crystal	case	method	mean length of the Ga atom's bonds to the host (in the ninth atomic layer) [Å]
clean Ge-terminated Si(001)-(2×1)	neutral Ga atom on Si's site, 2.36 nm² slab cell	r2SCAN+rVV10	2.38